Crystal & Symmetry & Functional & Result \\
\hline
LuNi$_4$Al & Cmmm, #65 & r2SCAN & G-modulus 78.3 GPa; Young's modulus E 202 GPa \\
cubic perovskite potassium magnesium hydride & - & HSE06 & calculated E$_g$ 3.56 eV \\
rhombohedral bismuth iron oxide & - & HSE06+D3 & calculated E$_g$ 3.44 eV \\
NbBeSi & P6$_3$/mmc, #194 & r2SCAN & formation energy per atom -0.44 eV/atom \\
RbSc(CO$_3$)$_2$ & R-3m, #166 & r²SCAN+rVV10 & crystallographic density D$_x$ 3.20 g/cc; cohesive energy (E$_{coh}$) 6.06 eV/atom \\
Ba$_2$Pd$_4$Ag$_3$In$_3$ & Cmmm, #65 & r2SCAN & G-modulus 24 GPa; Young's modulus E 64 GPa \\
SrMn$_2$UO$_6$ & Fm-3m, #225 & r²SCAN+U & crystallographic density D$_x$ 5.38 g/cc \\
CoTiO$_2$(OH)$_3$ & P1, #1 & r²SCAN+rVV10 & calculated E$_g$ 1.94 eV \\